Simulation summary

sodium lanthanum titanate (space group P4/mmm, tetragonal), ε_[110] = +0.8%, uniaxial
functional: r2SCAN meta-GGA
mean transverse strain: -0.206 %

copper indium ditelluride (space group I-42d, tetragonal), ε_[001] = -0.75%, uniaxial
functional: HSE06 hybrid DFT
mean transverse strain: 0.281 %

Ba2TaO4 (space group I4/mmm, tetragonal), ε_[001] = -0.8%, uniaxial
functional: r2SCAN meta-GGA
mean transverse strain: 0.174 %

L10 MnGa, ε_[110] = +1%, uniaxial
functional: DFT (PBEsol)
remark: not the ground state
mean transverse strain: -0.695 %

VCu8 (space group I4/mmm), +1.5% uniaxial strain along [001]
functional: DFT (PBEsol)
remark: not the ground state
mean transverse strain: -0.633 %

Ti6MoFe (space group I4/mmm, tetragonal), ε_[001] = +2.25%, uniaxial
functional: r2SCAN meta-GGA
mean transverse strain: -0.583 %

UNCl (space group P4/nmm), +1% uniaxial strain along [001]
functional: DFT (PBEsol)
mean transverse strain: -0.206 %

Mo5Ni4 (space group I4/mmm, tetragonal), ε_[110] = +2%, uniaxial
functional: r2SCAN meta-GGA
mean transverse strain: -0.793 %

calcium wolframate (space group I41/a, tetragonal), ε_[001] = -3%, uniaxial
functional: r2SCAN meta-GGA
mean transverse strain: 0.685 %

W2FeB2 (space group P4/mbm, tetragonal), ε_[001] = +1%, uniaxial
functional: DFT (PBEsol)
mean transverse strain: -0.350 %

TiSnPtSe6 (space group P3m1, trigonal), ε_[1-100] = +1%, uniaxial
functional: r2SCAN+D3(BJ)
mean transverse strain: -0.344 %

A7 elemental phosphorus (space group R-3m, rhombohedral), ε_[1-100] = +0.5%, uniaxial
functional: r2SCAN+D3(BJ)
mean transverse strain: -0.154 %

Au3Cd (space group I4/mmm, tetragonal), ε_[110] = -1%, uniaxial
functional: r2SCAN meta-GGA
mean transverse strain: 0.404 %

cinnabar-type mercury(II) telluride, ε_[0001] = -1.2%, uniaxial
functional: HSE06 hybrid DFT
mean transverse strain: 0.313 %

Cr8Al (space group I4/mmm, tetragonal), ε_[001] = -1%, uniaxial
functional: r2SCAN meta-GGA
mean transverse strain: 0.226 %

VTi2Si3C6 (space group P3m1, trigonal), ε_[11-20] = -2%, uniaxial
functional: r2SCAN meta-GGA
mean transverse strain: 0.464 %

CoPtPd2Si5 (space group P3m1, trigonal), ε_[0001] = +1.5%, uniaxial
functional: r2SCAN meta-GGA
mean transverse strain: -0.568 %

ferroelectric LiTaO3 (space group R3c), +2% uniaxial strain along [1-100]
functional: HSE06 hybrid DFT
mean transverse strain: -0.367 %

CdSc2SnO6 (space group R3), -1% uniaxial strain along [0001]
functional: r2SCAN meta-GGA
mean transverse strain: 0.255 %

Pb3Sn3S4Se2 (space group P3m1, trigonal), ε_[11-20] = -1%, uniaxial
functional: r2SCAN meta-GGA
remark: doubtful: the cells may differ in a second way, such as a distortion that only some of them made, so their differences needn't come from the stated change
mean transverse strain: 0.758 %

In5N2As2Sb (space group R3m), +1% uniaxial strain along [0001]
functional: r2SCAN meta-GGA
mean transverse strain: -0.257 %

In7GaSb8 (space group P-4m2, tetragonal), ε_[110] = +1.6%, uniaxial
functional: r2SCAN meta-GGA
mean transverse strain: -0.528 %

Sc4BiS3 (space group I4/mmm), +2% uniaxial strain along [110]
functional: r2SCAN meta-GGA
mean transverse strain: -0.587 %

Pb3CdSe4 (space group P4/mmm, tetragonal), ε_[110] = -3%, uniaxial
functional: r2SCAN meta-GGA
mean transverse strain: 0.378 %

Zn5S3Se2 (space group R3m, rhombohedral), ε_[0001] = -0.75%, uniaxial
functional: r2SCAN meta-GGA
mean transverse strain: 0.187 %

Nb3B2 (space group P4/mbm), +1% uniaxial strain along [110]
functional: r2SCAN meta-GGA
mean transverse strain: -0.231 %

Pt2Al3 (space group P-3m1, trigonal), ε_[0001] = -1.2%, uniaxial
functional: r2SCAN meta-GGA
mean transverse strain: 0.321 %

BaRu2SiP (space group I4mm, tetragonal), ε_[001] = -3%, uniaxial
functional: r2SCAN meta-GGA
mean transverse strain: 0.531 %

Ti5Pb3 (space group P63/mcm, hexagonal), ε_[0001] = -1.2%, uniaxial
functional: r2SCAN meta-GGA
mean transverse strain: 0.203 %

RuAgF6 (space group R-3), -2.4% uniaxial strain along [0001]
functional: HSE06 hybrid DFT
remark: doubtful: the cell may not be fully relaxed
mean transverse strain: 1.842 %

Sr2Pt4Ga3Al (space group P-4m2, tetragonal), ε_[001] = -1%, uniaxial
functional: r2SCAN meta-GGA
mean transverse strain: 0.524 %

Sb2Se2Te (space group R-3m, rhombohedral), ε_[11-20] = +2%, uniaxial
functional: HSE06+D3
mean transverse strain: -0.649 %